1. PdPt2Si4 (space group R-3m, No. 166), (10-11) face, 9.9 Å thick layer: r2SCAN+SOC DOS near EF (about ±0.2 eV) 0.404 states/eV per atom